Simulation summary

formula & space group & functional & result \\
\hline
Ba–O in 250 nm of Ga20In16N36, doped to 1e17 cm⁻³ & - & VASP (HSE06 on PBE+U geometries) & trap energy measured from the top of the valence band 0.6584 eV; decimal logarithm of the non-radiative Shockley–Read–Hall lifetime -8.40 s; open circuit voltage (Voc) 1.29 V \\
Y₂HgSe₄(0001) & P-3m1 & r2SCAN+rVV10 & specific surface energy 0.4 J m-2 \\
EuMo₆S₈ & R-3 & r2SCAN meta-GGA & ρ 5.78 g/cm³; formation energy with respect to competing phases -45 meV per atom; cohesion energy 5.03 eV per atom; Fermi-level density of states 0.73 per eV per atom \\
Ti₅N₆ & C2/m & r2SCAN meta-GGA & ρ 4.86 g/cm³; cohesion energy 6.53 eV per atom; Fermi-level density of states 0.29 per eV per atom \\
TiGe₂N₄ & P-3m1 & r2SCAN+rVV10 & ρ 5.28 g/cm³; cohesion energy 5.30 eV per atom \\
Ba2PCl & Fd-3m & mBJ & theoretical TB-mBJ direct–fundamental bandgap difference ΔEg 0.00 eV \\
LiAl3B2O8 & P21/c & r2SCAN meta-GGA & ρ 3.60 g/cm³; formation energy with respect to competing phases -2 meV per atom; cohesion energy 6.38 eV per atom \\
L12 TiRh₃(111) & - & r2SCAN meta-GGA & specific surface energy 2.3 J m-2 \\